First-principles data

wet-etch step in which aqueous OH⁻ breaks the Si-O bond of the SiO₂ cluster model Si(OH)₃-OSiH₃, 2 extra explicit H2O, [etchant] = 1 M, associative pathway | ωB97M-V/C-PCM//B3LYP-D4 (remark: this method missed its lab check) | overall free-energy barrier ΔG‡ (25 °C, largest climb from the reactants or any earlier minimum) 44.2 kJ mol⁻¹ | log10 of the per-bond transition state theory rate in s⁻¹ at 25 °C in 1 M etchant 5.1
AlMe2Cl adsorbed on bare Al(111), coverage 0.91 per nm², intact | r2SCAN+rVV10 | energy cost of deforming the surface to its adsorbed geometry 0.07 eV | adsorbate deformation energy 0.78 eV | interaction energy of the deformed adsorbate and surface -1.75 eV | Ec^nl contribution to E_ads -0.32 eV